Computed values

Q: What does r2SCAN+rVV10 with HSE06 band edges give for rhombohedral MgPdF6(01-12) with a monoclinic Ta2O5(100) overlayer?
A: The valence band discontinuity ΔEv (positive if higher in Ta2O5) is 2.11 eV and the conduction band discontinuity ΔEc (positive if higher in Ta2O5) is 2.56 eV.